1. ScCoIn5 [P4/mmm, No. 123]: r2SCAN scandium 3d density of states at the Fermi energy per eV per scandium atom 0.56, cobalt 3d density of states at the Fermi energy per eV per cobalt atom 0.76, indium 5s density of states at the Fermi energy per eV per indium atom 0.035, indium 5p density of states at the Fermi energy per eV per indium atom 0.19
2. Sc2As [P-62m, No. 189]: r2SCAN scandium 3d density of states at the Fermi energy per eV per scandium atom 0.64, arsenic 4s density of states at the Fermi energy per eV per arsenic atom 0.004, arsenic 4p density of states at the Fermi energy per eV per arsenic atom 0.041
3. CaLaSb4 [Cmmm]: r²SCAN+rVV10 calcium 3d density of states at the Fermi energy per eV per calcium atom 0.12, lanthanum 5d density of states at the Fermi energy per eV per lanthanum atom 0.24, lanthanum 4f density of states at the Fermi energy per eV per lanthanum atom 0.10, antimony 5s density of states at the Fermi energy per eV per antimony atom 0.029, antimony 5p density of states at the Fermi energy per eV per antimony atom 0.30
4. Ba2ZnGe2 [C2/m, No. 12]: r2SCAN barium 5d density of states at the Fermi energy per eV per barium atom 0.041, zinc 3d density of states at the Fermi energy per eV per zinc atom 0.001, germanium 4s density of states at the Fermi energy per eV per germanium atom 0.006, germanium 4p density of states at the Fermi energy per eV per germanium atom 0.030
5. La6MgRu2 [C2/m, No. 12]: r2SCAN lanthanum 5d density of states at the Fermi energy per eV per lanthanum atom 0.57, lanthanum 4f density of states at the Fermi energy per eV per lanthanum atom 0.066, ruthenium 4d density of states at the Fermi energy per eV per ruthenium atom 0.27
6. MnCu7Al4 [P-1, No. 2]: r2SCAN manganese 3d density of states at the Fermi energy per eV per manganese atom 0.66, copper 3d density of states at the Fermi energy per eV per copper atom 0.083, aluminum 3p density of states at the Fermi energy per eV per aluminum atom 0.29
7. Zr3TiBi4 [Pmmn, No. 59]: r²SCAN+rVV10 zirconium 4d density of states at the Fermi energy per eV per zirconium atom 0.79, titanium 3d density of states at the Fermi energy per eV per titanium atom 0.87, bismuth 6s density of states at the Fermi energy per eV per bismuth atom 0.020, bismuth 6p density of states at the Fermi energy per eV per bismuth atom 0.19
8. Y2IrCu [Fm-3m]: r2SCAN yttrium 4d density of states at the Fermi energy per eV per yttrium atom 0.60, iridium 5d density of states at the Fermi energy per eV per iridium atom 0.37, copper 3d density of states at the Fermi energy per eV per copper atom 0.11